{"compound": "bixbyite In2O3", "system": "diffusion of the Ge_In-V_In complex, q = -2", "method": "HSE", "remark": "this method missed its lab check", "migration energy barrier for 3D percolation [eV]": 2.13}
{"compound": "InP", "space_group": "F-43m", "system": "Ti migration by the interstitial mechanism, zinc-blende, charge +2, unpaired electrons: 2", "method": "HSE", "migration energy (Em) for three-dimensional transport [eV]": 1.11}
{"compound": "anatase TiO2", "system": "migration of the Cu interstitial, q = +1", "method": "RPA+ on HSE06's orbitals", "remark": "this method missed its lab check", "migration energy barrier for 3D percolation [eV]": 0.61}
{"compound": "β-Ga2O3", "system": "migration of the Fe interstitial, q = +3, unpaired electrons: 5", "method": "RPA+ on r2SCAN's orbitals", "remark": "this method missed its lab check", "energy barrier to migration along [0 1 0] [eV]": 0.68}
{"compound": "zinc-blende GaAs", "space_group": "F-43m", "system": "migration of the H interstitial, q = -1", "method": "HSE", "migration energy (Em) for three-dimensional transport [eV]": 0.98}
{"compound": "Si", "system": "He migration by the interstitial mechanism, diamond-cubic, charge 0", "method": "HSE", "migration energy barrier for 3D percolation [eV]": 0.73}
{"compound": "clinoenstatite (MgSiO3)", "space_group": "P2_1/c", "system": "Mg diffusion via vacancies, ion charge: 2, path: the easiest", "method": "r2SCAN on a learned potential's paths", "activation energy for migration [eV]": 1.29}
{"compound": "fluorite-type CaF2", "space_group": "Fm-3m", "system": "migration of the Sb interstitial, q = +3", "method": "HSE", "remark": "4 of the search's elastic bands or relaxations gave no result, which could hide a lower path; r2SCAN's barrier changed by -0.60 eV from the smaller supercell to the larger, so it may not be converged in the cell's size", "migration energy (Em) for three-dimensional transport [eV]": 1.96}
{"compound": "tetragonal TiZr3Pb4O12", "space_group": "I4mm", "system": "Pb diffusion via vacancies, ion charge: 2, path: the easiest", "method": "r2SCAN on a learned potential's paths", "activation energy for migration [eV]": 2.89}
{"compound": "zinc-blende BN", "space_group": "F-43m", "system": "migration of the Co interstitial, q = +1, unpaired electrons: 2", "method": "HSE", "migration energy (Em) for three-dimensional transport [eV]": 1.55}
{"compound": "orthorhombic Si2N2O", "system": "migration of the Ni interstitial, q = +1, unpaired electrons: 1", "method": "RPA+ on HSE06's orbitals", "remark": "this method missed its lab check", "energy barrier to migration along [0 0 1] [eV]": 0.17}
{"compound": "monoclinic Rb2Bi2Se3O9F2", "space_group": "Cm", "system": "F diffusion via vacancies, ion charge: -1, path: the easiest", "method": "r2SCAN on a learned potential's paths", "activation energy for migration [eV]": 0.48}
{"compound": "SiC", "system": "O migration by the vacancy mechanism, 3C, on C's site, paired with a vacancy of C, charge +2", "method": "CCSD(T) embedded in RPA+", "remark": "r2SCAN's value in the smaller cell, where this and the later corrections are taken, differs from the larger cell's by 0.21 eV; The region's orbitals weren't clearly set apart from the rest in both structures, so the two regions may not be alike; this method missed its lab check", "migration energy barrier for 3D percolation [eV]": 5.09}
{"compound": "orthorhombic ScCuBaTe2Se", "space_group": "Cmcm", "system": "Cu diffusion via vacancies, ion charge: 1, path: the easiest", "method": "r2SCAN+rVV10 on a learned potential's paths", "activation energy for migration [eV]": 1.06}
{"compound": "monoclinic HfO2", "space_group": "P2_1/c", "system": "migration of the Pd interstitial, q = 0", "method": "HSE", "migration energy in the (1 0 0) plane [eV]": 2.50}
{"compound": "β-Si3N4", "system": "migration of the Li interstitial, q = +1", "method": "RPA+ on HSE06's orbitals", "remark": "this method missed its lab check", "energy barrier to migration along [0 0 1] [eV]": 0.03}
{"compound": "wurtzite BeO", "space_group": "P6_3mc", "system": "migration of the vanadium interstitial, q = +2, unpaired electrons: 3", "method": "r²SCAN", "migration energy in the (0 0 1) plane [eV]": 1.74, "activation barrier for 3D migration (upper bound) [eV]": 2.06}
{"compound": "zinc-blende CdSe", "system": "migration of the Cd interstitial, ion charge: 2, path: the easiest", "method": "HSE06 on a learned potential's paths", "activation energy for migration [eV]": 0.55}
{"compound": "Al2O3", "system": "Zn migration by the vacancy mechanism, corundum, on Al's site, paired with a vacancy of Al, charge -4", "method": "RPA+ on HSE06's orbitals", "remark": "The guest and the vacancy have formal charges of one sign, so they may repel, and be kept together only by the definition; this method missed its lab check", "energy barrier to migration along [1 2 -1] [eV]": 2.51}
{"compound": "wurtzite ZnO", "system": "migration of the K interstitial, q = +1", "method": "HSE", "remark": "this method missed its lab check", "diffusion barrier in the (0 0 1) plane [eV]": 0.35}
{"compound": "AlAs", "system": "Zr migration by the interstitial mechanism, zinc-blende, charge +1, unpaired electrons: 3", "method": "HSE", "remark": "If the spin changes on the way, to 1 unpaired electrons, the barrier in r2SCAN could be as low as 1.82 eV", "migration energy barrier for 3D percolation [eV]": 2.34}
{"compound": "rutile GeO2", "space_group": "P4_2/mnm", "system": "migration of the Cr interstitial, q = +3, unpaired electrons: 3", "method": "HSE", "migration energy (Em) parallel to [1 0 0] [eV]": 1.74}
{"compound": "ordered ferroelectric Hf0.5Zr0.5O2", "system": "migration of the In interstitial, q = +1", "method": "HSE", "remark": "this method missed its lab check", "energy barrier to migration along [1 0 0] [eV]": 1.36}
{"compound": "tetragonal ZrO2", "space_group": "P4_2/nmc", "system": "migration of the Cu interstitial, q = +1", "method": "r²SCAN", "remark": "r2SCAN's barrier changed by -1.79 eV from the smaller supercell to the larger, so it may not be converged in the cell's size; With this defect the whole of the smaller supercell can distort from the tetragonal structure, and fall in r2SCAN by 0.7 eV; The lowest form's or the saddle's largest moves, in the smaller cell and then in HSE06, add up to over 0.8 Å, so HSE06's value is less sure", "migration energy (Em) for three-dimensional transport [eV]": 1.71}